DFT results

Task: estimate the PET-OMat-S (machine-learned potential) result for B4N3P in Amm2.
Answer: G_Hill 225.0 GPa, E_VRH 526.4 GPa, Poisson's ratio from the Hill-averaged bulk and shear moduli 0.170, estimated Vickers hardness (empirical correlation) 33.98 GPa, polycrystalline longitudinal elastic wave velocity vl 13.15 km/s and polycrystalline transverse sound velocity 8.295 km/s